DFT results

Within HSE06 on r²SCAN geometries, the coherent twin interface on the (111) plane in aluminum arsenide (AlAs) in F-43m (periodic rotation twins 34 Å apart, stretched 3% perpendicular to the twin plane, work against the corresponding constant stress counted) (remark: not checked against measurements) is found to have a calculated band gap without the fault of 2.033 eV.

SiH2(NEt2)2 adsorbed on TiN(111), with a full layer of NH in the places of the next N (coverage 0.68 per nm², intact) was studied in r²SCAN+rVV10 (remark: an idealized termination), where its deformation energy of the surface equals 0.02 eV, its deformation energy of the adsorbate equals 0.07 eV, its interaction energy of the deformed adsorbate and surface equals -0.86 eV and its nonlocal dispersion term of the adsorption energy equals -0.65 eV.

Within r²SCAN on r²SCAN+rVV10 geometries, a C atom (bonded to H and 2 C; one of 3 alike) of intact adsorbed pyridine on pristine NiAl (110) facet (θ = 1.08 nm⁻²) (remark: a charge-transfer final state, so the main line may lie higher) is found to have a Bader charge of C (with the core hole, counting its charge) of -1.26 e and an adsorbate's gain of Bader electrons with the core hole (which overstates the charge transfer) of 0.88.

Within r²SCAN+rVV10, Gd in place of Al at the 180° domain wall on (10-10) in wurtzite AlN (the zigzag inversion boundary IDB*, charge 0, one defect per 93 Å² of wall) is found to have a shortest bond of Gd (at its best place at the wall) of 2.17 Å, a Bader charge of Gd (at its best place at the wall) of 1.86 e, a shortest bond of Gd (in its preferred domain) of 2.17 Å and a Bader charge of Gd (in its preferred domain) of 1.86 e.

the reactant complex of the gas-phase ligand exchange Nb(N(CH3)2)5 + AlH3 → NbH(N(CH3)2)4 + AlH2(N(CH3)2) (singlet) was studied in ωB97X-D3(BJ), where its Nb-N distance (bond that the reaction breaks) equals 2.32 Å, its Nb-N Mayer bond order (bond that the reaction breaks) equals 0.47, its Al-H distance (bond that the reaction breaks) equals 1.62 Å, its Al-H Mayer bond order (bond that the reaction breaks) equals 0.90, its Nb-H distance (bond that the reaction forms) equals 3.91 Å and its Nb-H Mayer bond order (bond that the reaction forms) equals 0.00.

Within ωB97X-D3(BJ), the transition state of the gas-phase addition RuO4 + HCHO → RuO2(HCOO)(OH) (singlet path) (remark: spin-contaminated) is found to have a H-C distance (breaking bond) of 1.24 Å, a H-C Mayer bond order (breaking bond) of 0.64, a H-O distance (forming bond) of 1.37 Å, a H-O Mayer bond order (forming bond) of 0.32, a C-O distance (forming bond) of 2.41 Å and a C-O Mayer bond order (forming bond) of 0.12.

the electron-induced breakup of a free Nb(NH2) molecule into atomic niobium, the NH2⁺ cation and 2 outgoing electrons was studied in B2GP-PLYP-D3(BJ)//ωB97X-D3(BJ) (remark: not checked against measurements), where its thermochemical threshold energy at 0 K equals 14.99 eV.

the gas-phase reaction P(NCO)3 → P(NCO)2 + NCO was studied in a collision-limit estimate on PBE0-D3(BJ) (remark: not checked against measurements), where its log10 of an upper bound on the high-pressure rate constant in s⁻¹ (200 °C) equals -19.4, its log10 of an upper bound on the high-pressure rate constant in s⁻¹ (300 °C) equals -12.7 and its log10 of an upper bound on the high-pressure rate constant in s⁻¹ (400 °C) equals -8.0.

Within rev-vdW-DF2//r²SCAN+rVV10, the reaction O-[C5H13O2Si]* + MoCl5 → O-MoCl4* + [C5H13O2Si]Cl* at a full inhibitor layer of trimethoxy(propyl)silane (bound by Si(nPr)(OMe)3 + H* → SiC5H13O2* + CH4O; 2.0 per nm²), less one molecule per cell, on a-TiO2 (4.1 OH/nm²) (cell footprint 1.46 nm²) (remark: not checked against measurements; one patch of a glass that a learned potential made) is found to have a reaction energy (from the separated reactants to the adsorbed products) of -1.06 eV.

Within DFT-HSE06, (Zn, Zr)-codoped w-AlN with Zn on 25% and Zr on 25% of cation sites (relaxed lattice parameters and positions (zero stress), one Al24Zn12Zr12N48 SQS, no configurational averaging) (remark: the same calculation in r2SCAN+rVV10 missed its lab check) is found to have an electromechanical coupling kt² of 19.2 %.

Within scalar-relativistic Hartree-Fock, an isolated neutral Cs–Pb atom pair (ΔE = E_pair − ΣE_atom, lowest electronic state identified) (remark: not checked against measurements; lacks spin-orbit coupling, which matters here) is found to have an interaction energy (2 Å apart) of 12.47 eV, an interaction energy (2.2 Å apart) of 6.848 eV, an interaction energy (2.4 Å apart) of 3.827 eV, an interaction energy (2.6 Å apart) of 1.873 eV, an interaction energy (2.8 Å apart) of 0.518 eV and an interaction energy (3 Å apart) of -0.281 eV.

Within r²SCAN-D4//ωB97X-D3(BJ), the gas-phase dissociative electron attachment e⁻ + SnH2Et → SnH2 + C2H5⁻ (remark: not checked against measurements) is found to have a thermochemical threshold energy at 0 K of 1.94 eV.